Simulation summary

According to transition-state theory on r2SCAN+rVV10, the reaction Si-O + NH3 → Si-NH2 + H-O of one molecule with one Si-O bond in SiO₂ glass of ordinary density modelled by the bond-switching method (attack at the Si of one SiO4 unit, 1.61 Å bond taken as typical, leaving O shared by 2 Si with a bridging angle of 146°) (remark: not checked against measurements; the glass is a bond-switching model; other bonds change too; may be several orders of magnitude too high; no tunnelling or back reaction) has a log10 per-bond rate (s⁻¹, equilibrated with 1 bar of gas, 25 °C) of -26.0. At the transition-state theory on r2SCAN+rVV10 level, the reaction P-O + NH3 → P-NH2 + H-O of one molecule with one P-O bond in amorphous Si₂₈B₆P₄O₇₅ (BPSG, 3 B : 2 P : 14 Si) (at a representative 1.57 Å P–O bond, attacked P coordinated by 4 O, leaving O by 1 P and 1 Si, P–O–Si angle 138°) (remark: not checked against measurements; the glass is a bond-switching model; other bonds change too; the highest of 2 saddles; the H passes by way of another atom; a higher saddle may lie on the way; no tunnelling or back reaction) shows a log10 per-bond rate (s⁻¹, equilibrated with 1 bar of gas, 400 °C) of -6.0 and a log10 per-bond rate (s⁻¹, equilibrated with 1 bar of gas, 900 °C) of -1.4. According to transition-state theory on r2SCAN+rVV10, the reaction Si-OH + H2O → Si-OH + H2O of one molecule with one Si-OH bond in SiO₂ glass with six Si atoms per OH group (represented by Si₃₆O₇₅H₆) (one representative site: d(Si–O) = 1.6 Å, ∠Si–O–H = 126°, attacked Si neighbors 4 O, leaving O neighbors 1 H + 1 Si) (remark: not checked against measurements; the glass is a bond-switching model; other bonds change too; no tunnelling or back reaction) has a log10 per-bond rate (s⁻¹, equilibrated with 1 bar of gas, 400 °C) of -1.5 and a log10 per-bond rate (s⁻¹, equilibrated with 1 bar of gas, 900 °C) of 1.3. According to transition-state theory on r2SCAN+rVV10, the reaction Si-O + H2O → Si-OH + H-O of one molecule with one Si-O bond in Hf₂Si₂O₅N₂ in the amorphous state (for cleavage of one 1.64 Å bond selected for a low saddle-point energy, between the attacked Si (bonded to 3 O, 1 N) and the leaving O (bonded to 1 Si, 2 Hf, at 90° and 138° to the bond)) (remark: not checked against measurements; a learned potential made the glass; other bonds change too; may be several orders of magnitude too high; the search is unsure in glasses with a metal; the attacked bond doesn't fully break; no tunnelling or back reaction) has a log10 per-bond rate (s⁻¹, equilibrated with 1 bar of gas, 25 °C) of 3.0. At the transition-state theory on r2SCAN+rVV10 level, the reaction Si-CH3 + NH3 → Si-NH2 + CH4 of one molecule with one Si-CH3 bond in hydrogenated amorphous silicon carbonitride (a-SiCN:H, 39 at.% H, Si₃₆N₂₂C₂₈H₅₄ cell) (one bond chosen as representative, 1.87 Å long, coordination 2 N + 2 C at the attacked Si and 3 H + 1 Si at the leaving C, angles to the bond at that C 107°, 111°, 115°) (remark: not checked against measurements; the glass is a bond-switching model; other bonds change too; may be several orders of magnitude too high; no tunnelling or back reaction) shows a log10 per-bond rate (s⁻¹, equilibrated with 1 bar of gas, 25 °C) of -32.4. According to transition-state theory on r2SCAN+rVV10, the reaction Si-H + NH3 → Si-NH2 + H2 of one molecule with one Si-H bond in a-SiN:H with 20 at.% H (Si₄₄N₆₂H₂₆ model) (for one representative 1.48 Å bond, attacked Si with Si–H 1.48 Å and Si–N 1.73, 1.74 and 1.81 Å, leaving H bonded to 1 Si) (remark: not checked against measurements; the glass is a bond-switching model; includes a lasting rearrangement of the glass; no tunnelling or back reaction) has a log10 per-bond rate (s⁻¹, equilibrated with 1 bar of gas, 400 °C) of -8.7 and a log10 per-bond rate (s⁻¹, equilibrated with 1 bar of gas, 900 °C) of -2.9. At the transition-state theory on r2SCAN+rVV10 level, the reaction Si-O + NH3 → Si-NH2 + H-O of one molecule with one Si-O bond in MgSiO₃ in the amorphous state (one typical site, d(Si–O) = 1.62 Å, ∠Si–O–X = 80°, 128° and 139° to this bond, attacked Si coordination 4 O, leaving O coordination 1 Si + 3 Mg) (remark: not checked against measurements; a learned potential made the glass; other bonds change too; may be several orders of magnitude too high; the search is unsure in glasses with a metal; the highest of 3 saddles; counted from a lower form of the glass; no tunnelling or back reaction) shows a log10 per-bond rate (s⁻¹, equilibrated with 1 bar of gas, 25 °C) of -39.7. According to transition-state theory on r2SCAN+rVV10, the reaction Si-Si + NH3 → Si-NH2 + H-Si of one molecule with one Si-Si bond in a-SiO_x with x = 1.5 (simulation cell: Si₄₄O₆₆) (one 2.42 Å bond screened for low saddle-point energy, nearest neighbours 2 O plus 2 Si for the attacked Si and 2 O plus 2 Si for the leaving Si, whose remaining bonds lie 101°, 105° and 125° from this one) (remark: not checked against measurements; the glass is a bond-switching model; other bonds change too; the search may have missed a lower form; no tunnelling or back reaction) has a log10 per-bond rate (s⁻¹, equilibrated with 1 bar of gas, 400 °C) of -8.9 and a log10 per-bond rate (s⁻¹, equilibrated with 1 bar of gas, 900 °C) of -3.0. At the transition-state theory on r2SCAN+rVV10 level, the reaction Si-H + HF → Si-F + H2 of one molecule with one Si-H bond in a-Si:H with 10 at.% H (H₁₂Si₁₀₈ model) (at one 1.49 Å bond picked for a low transition state, with the attacked Si bonded to H at 1.49, H at 1.49, Si at 2.30 and Si at 2.30 Å, and the leaving H to Si at 1.49 Å, the 2nd of 2 such) (remark: not checked against measurements; a learned potential made the glass; other bonds change too; some cells of the glass have a lower form; may be several orders of magnitude too high; the highest of 2 saddles; no tunnelling or back reaction) shows a log10 per-bond rate (s⁻¹, equilibrated with 1 bar of gas, 25 °C) of -11.9. According to transition-state theory on r2SCAN+rVV10, the reaction P-O + H2O → P-OH + H-O of one molecule with one P-O bond in phosphosilicate glass with one P to eight Si (modelled as Si32P4O74) (at one 1.54 Å bond picked as typical, with the attacked P bonded to 4 O, and the leaving O to 1 P and 1 Si at an angle of 157° to the bond) (remark: not checked against measurements; the glass is a bond-switching model; other bonds change too; the highest of 2 saddles; the H passes by way of another atom; a higher saddle may lie on the way; no tunnelling or back reaction) has a log10 per-bond rate (s⁻¹, equilibrated with 1 bar of gas, 400 °C) of -4.9 and a log10 per-bond rate (s⁻¹, equilibrated with 1 bar of gas, 900 °C) of -0.7. According to transition-state theory on r2SCAN+rVV10, the reaction Si-O + H2O → Si-OH + H-O of one molecule with one Si-O bond in Al₂SiO₅ in the amorphous state (one site chosen for a low-lying TS, bond length 1.61 Å, attacked Si neighbors: 4 O, leaving O neighbors: 1 Si + 1 Al, Si–O–Al angle: 122°) (remark: not checked against measurements; a learned potential made the glass; other bonds change too; the search is unsure in glasses with a metal; the attacked bond doesn't fully break; no tunnelling or back reaction) has a log10 per-bond rate (s⁻¹, equilibrated with 1 bar of gas, 400 °C) of 7.8 and a log10 per-bond rate (s⁻¹, equilibrated with 1 bar of gas, 900 °C) of 6.6. According to transition-state theory on r2SCAN+rVV10, the reaction Mg-O + H2O → Mg-OH + H-O of one molecule with one Mg-O bond in MgAl₂O₄ in the amorphous state (at one typical 2.08 Å bond of the attacked MgO5 unit, leaving-group O attached to 1 Al and 3 Mg, its other bonds at 89°, 109° and 128° to this one) (remark: not checked against measurements; a learned potential made the glass; other bonds change too; the search is unsure in glasses with a metal; no tunnelling or back reaction) has a log10 per-bond rate (s⁻¹, equilibrated with 1 bar of gas, 400 °C) of -4.6 and a log10 per-bond rate (s⁻¹, equilibrated with 1 bar of gas, 900 °C) of -0.8.